{"compound": "Au", "space_group": "Im3̄m", "system": "As on a lattice site, 1 in 32", "method": "r2SCAN meta-GGA", "density of states within about 0.4 eV of the Fermi energy [states/eV per atom]": 0.287}
{"compound": "YPt₂Cu", "space_group": "P4/mmm", "system": "Fe dopant on a Pt site, 1 in 16", "method": "HSE06 hybrid DFT", "remark": "doubtful: the cell isn't fully relaxed", "substitution energy [eV]": 2.52}
{"compound": "InTaO₃", "space_group": "C2/m", "method": "DFT-LDA", "remark": "doubtful: it includes the strain energy of another functional's geometry", "formation energy from the elements [eV/atom]": -2.54}
{"compound": "LaFeIn5", "space_group": "P4/mmm", "method": "r²SCAN+rVV10", "remark": "not the ground state", "density of states within about 0.4 eV of the Fermi energy [states/eV per atom]": 0.527, "spin polarization near EF [%]": -19.36, "maximum local spin moment [μ_B]": 2.500}